First-principles data

At the optB86b-vdW level, V₃Co (space group Pm-3n) (remark: doubtful) shows an electronic density of states near the Fermi level (within about 0.2 eV) of 0.800 states/eV per atom.

According to PET-OMAD-S (machine-learned potential), Cd₅HgS₂Se₄ (space group P3m1) (+2.4% (0001) biaxial strain) has an E(ε) − E(0) of 8.139 meV per atom and an average in-plane normal stress (+ tensile, − compressive) of 1.965 GPa.

At the mBJ level, Bi₂Ga₂Al₂Se₉ (space group Pbam) shows an electron band mass of 0.20 m0.

At the DFT-LDA level, a 2D slab of VWTe₄ (same cell size and shape as TaWTe₄) shows a net magnetic moment μ of 0.05 μB/atom.

At the revPBE+D3(BJ) level, InLi₃O₂ (space group Cmme) shows a computed energy band gap of 0.00 eV.

According to HSE06 hybrid DFT, Ba₂PbHfO₆ (space group P4/mmm) has a computed energy band gap of 2.56 eV.

According to LDA+SOC, 4H-GeC (-1% (0001) biaxial strain) has a directionally averaged hole effective mass (harmonic mean) of 0.472 m0.

According to LAK, Bi₂MnAlO₆ (space group R3) has an electronic density of states near the Fermi level (within about 0.2 eV) of 0.299 states/eV per atom, an electron spin polarization in an energy window around EF of 100 % and a largest atomic spin magnetic moment of 3.753 μB.